Computed values

At the DFT (PBE) level, copper(II) selenide [F-43m, #216] shows a calculated density of 5.69 g cm⁻³, a formation energy with respect to competing phases of -15 meV atom⁻¹, an energy of cohesion of 3.20 eV per atom and a DOS at E<sub>F</sub> of 0.86 per eV per atom. When CuSe (P63/mmc) is measured, the cohesive energy is 603 kJ/mol (heats of formation). When CuSe (klockmannite, P63/mmc) is measured, the density is 6.122 g/cm³ (298 K, X-ray density). At the PET-OMAD, harmonic (on a structure that the potential relaxed and DFT didn't) level, BaRu<sub>2</sub>Sb<sub>2</sub> [I4/mmm, #139] (element: Sb) shows a lowest Γ-point optical phonon frequency from a machine-learned potential (negative if imaginary) of 61 1/cm, a highest zone-centre mode wavenumber from an ML force field neglecting LO/TO splitting of 242 1/cm, a lowest phonon frequency at cell-doubling wavevectors from a machine-learning potential (negative if imaginary) of 24 1/cm, a most negative phonon frequency (MLIP, 0 if no imaginary modes) of 0 1/cm, a MLIP maximum phonon frequency of 244 1/cm and an average phonon frequency from a machine-learning interatomic potential of 140 1/cm. According to r2SCAN meta-GGA, ZrTa4H5 [Cccm] has a frequency of the highest optical mode at q = 0 neglecting LO–TO splitting of 1495 1/cm, a lowest optical phonon frequency of 67 1/cm and a ν(H) for oscillation in unison with its own images of 1327 1/cm. At the HSE06 hybrid DFT level, CuAu-ordered CuInS2 [P-4m2] shows a computed electronic band gap of 1.1 eV. Experimentally, CuInS2 (chalcopyrite, I-42d) has a band gap of 1.54 eV.